First-principles data

Hf at the (11-22)[1-100] symmetric tilt grain boundary in hcp Ru, one solute atom per 0.95 nm²
functional: RPBE
remark: the same calculation in r2SCAN missed its lab check
solute segregation energy to the lowest-energy site from a substitutional site in bulk Ru (negative if bound): -0.53 eV